With r2SCAN, we obtain for In3GaSb4 in R-3m a density of states within about 0.2 eV of the Fermi level of 0.591 states/eV per atom.

Calculations on ZrSeTe in C2/m with rev-vdW-DF2 yield a density of states within about 0.2 eV of the Fermi level of 0.183 states/eV per atom.

Calculations on MnNiAl<sub>2</sub> in No. 123 with PBEsol yield a density of states within about 0.2 eV of the Fermi level of 0.449 states/eV per atom, a mean Fermi velocity of 4.330 10⁵ m/s, a spin polarisation near the Fermi level of -26.82 % and a largest spin moment on one atom of 2.126 μB.

Calculations on RbZrBr3 in P63/mmc with PBEsol yield a density of states within about 0.2 eV of the Fermi level of 0.575 states/eV per atom.

Calculations on Ta2TiSiC4 in P3m1 with HSE06 yield a density of states within about 0.2 eV of the Fermi level of 0.398 states/eV per atom.

Calculations on VSSe in No. 8 with rev-vdW-DF2 yield a density of states within about 0.2 eV of the Fermi level of 0.585 states/eV per atom, a spin polarisation near the Fermi level of -35.08 % and a largest spin moment on one atom of 0.714 μB.

With r2SCAN, we obtain for Ru<sub>5</sub>Ni<sub>3</sub> in No. 65 a density of states within about 0.2 eV of the Fermi level of 1.213 states/eV per atom.

With PBEsol, we obtain for ordered Hf<sub>0.2</sub>Ti<sub>0.8</sub>N in No. 71 (+1% uniaxial strain along [010], other dimensions held) a density of states within about 0.2 eV of the Fermi level of 0.398 states/eV per atom, an energy relative to the unstrained cell of 1.868 meV/atom and a uniaxial stress, positive in tension of 5.984 GPa.